Calculated properties

At the HSE06 on r²SCAN geometries level, the 24 Zn atoms in reduced-density amorphous InGaZnO4 (ρ = 5.53 g cm⁻³) (quenched structure 6, no defects) (remark: such values missed their lab check; a learned potential made the glass) shows an average absolute nuclear quadrupole coupling constant C_Q of ⁶⁷Zn across all sites of 23.4 MHz, an average absolute nuclear quadrupole coupling constant (C_Q) of ⁶⁷Zn for the 20 sites with 4-fold oxygen coordination of 24.5 MHz and an average absolute nuclear quadrupole coupling constant (C_Q) of ⁶⁷Zn for the 4 sites with 5-fold oxygen coordination of 17.9 MHz.